Calculated properties

formula & space group & method & result \\
\hline
Sc$_4$SnN$_3$ & No. 194 & r2SCAN meta-GGA & electrons per atom (filled shells, N 2p) 4.2; band centre from the Fermi level (filled shells, N 2p) -4.16 eV \\
Sc4SiN3 & P63/mmc & r2SCAN meta-GGA & electrons per atom (filled shells, Sc 3d) 1.6; band centre from the Fermi level (filled shells, Sc 3d) -3.39 eV; electrons per atom (filled shells, Si 3p) 3.0; band centre from the Fermi level (filled shells, Si 3p) -2.59 eV; electrons per atom (filled shells, N 2p) 4.2; band centre from the Fermi level (filled shells, N 2p) -3.93 eV \\
TiNbMo$_2$ & No. 225 & r2SCAN meta-GGA & electrons per atom (filled shells, Ti 3d) 2.8; band centre from the Fermi level (filled shells, Ti 3d) -1.41 eV; electrons per atom (filled shells, Nb 4d) 4.2; band centre from the Fermi level (filled shells, Nb 4d) -2.02 eV; electrons per atom (filled shells, Mo 4d) 5.3; band centre from the Fermi level (filled shells, Mo 4d) -1.80 eV \\
Mg4Mn5Te3O18 & C2/c & r2SCAN+U & electrons per atom (filled shells, Mn 3d) 5.2; band centre from the valence band top (filled shells, Mn 3d) -2.46 eV; electrons per atom (filled shells, Te 5s) 0.7; band centre from the valence band top (filled shells, Te 5s) -10.69 eV; electrons per atom (filled shells, Te 5p) 1.2; band centre from the valence band top (filled shells, Te 5p) -6.79 eV \\
BaHoFe$_2$O$_5$ & No. 51 & r2SCAN+U & electrons per atom (filled shells, O 2p) 5.1; band centre from the valence band top (filled shells, O 2p) -3.74 eV \\
Mg$_{30}$NiMnO$_{32}$ & No. 123 & r2SCAN+U & electrons per atom (filled shells, Ni 3d) 8.2; band centre from the valence band top (filled shells, Ni 3d) -3.69 eV; electrons per atom (filled shells, Mn 3d) 5.2; band centre from the valence band top (filled shells, Mn 3d) -2.52 eV; electrons per atom (filled shells, O 2p) 5.5; band centre from the valence band top (filled shells, O 2p) -3.72 eV \\
La$_2$Ag$_2$O$_2$TeSe & No. 99 & r2SCAN meta-GGA & electrons per atom (filled shells, O 2p) 4.7; band centre from the valence band top (filled shells, O 2p) -3.42 eV; electrons per atom (filled shells, Te 5s) 1.8; band centre from the valence band top (filled shells, Te 5s) -10.96 eV; electrons per atom (filled shells, Te 5p) 4.7; band centre from the valence band top (filled shells, Te 5p) -2.27 eV \\
PdPt$_6$In & No. 123 & r2SCAN meta-GGA & electrons per atom (filled shells, Pd 4d) 9.3; band centre from the Fermi level (filled shells, Pd 4d) -2.70 eV; electrons per atom (filled shells, Pt 5d) 9.0; band centre from the Fermi level (filled shells, Pt 5d) -3.24 eV; electrons per atom (filled shells, In 5s) 1.1; band centre from the Fermi level (filled shells, In 5s) -7.20 eV \\